Calculated properties

Compound & Theory & Remark & Result \\
\hline
gas-phase reaction SiI3N(C(CH3)(NCH(CH3)2))(CH(CH3)2) → SiI3NHCH(CH3)2 + CH3CH(CH3)NCCH2 & ωB97M-V//PBE0-D3(BJ) & not checked against measurements & reaction enthalpy at 298 K 144.3 kJ/mol \\
decomposition CH$_2$CHCH$_2$* → CH$_2$CHCH* + H* over MnP-structured RhSi (011), Si termination, axes b < a < c & harmonic transition-state theory on RPBE//rev-vdW-DF2 & - & log10 of the forward rate constant in s⁻¹ (200 °C) 3.2; log10 of the forward rate constant in s⁻¹ (300 °C) 4.8; log10 of the forward rate constant in s⁻¹ (400 °C) 6.0; log10 of the backward rate constant in s⁻¹ (300 °C, per site at unit coverages) 6.7 \\